With DFT (r2SCAN), we obtain for monoclinic O12P4Ti in C2/c a 3d-projected electron count per Ti site in the occupied bands of 1.9, an occupied Ti 3d band centre relative to the VBM of -4.63 eV, a 3p-projected electron count per P site in the occupied bands of 1.1, an occupied P 3p band centre relative to the VBM of -6.35 eV, a 2p-projected electron count per O site in the occupied bands of 4.9 and an occupied O 2p band centre relative to the VBM of -3.64 eV.
With DFT (r2SCAN), we obtain for rhombohedral AsO3Y in R3m an electric field gradient Vzz at Y of 7.96 ×10²¹ V/m², an EFG asymmetry (Y) of 0.00, an electric field gradient Vzz at As of -28.0 ×10²¹ V/m², an EFG asymmetry (As) of 0.00, an As quadrupolar coupling constant CQ (absolute value) of 211 MHz and a highest As NQR frequency of 105 MHz.
With DFT (r2SCAN), we obtain for tetragonal BaGePRh2 in I4mm an ε2 at 0.5 eV excluding the intraband (Drude) term of 25, an ε2 at 0.75 eV excluding the intraband (Drude) term of 17, an ε2 at 1 eV excluding the intraband (Drude) term of 17, an ε2 at 1.25 eV excluding the intraband (Drude) term of 17, an ε2 at 1.5 eV excluding the intraband (Drude) term of 15 and an ε2 at 2 eV excluding the intraband (Drude) term of 14.
With DFT (r2SCAN), we obtain for SrPd2As in Pnma an interband ε2 averaged over 800–2500 nm of 17.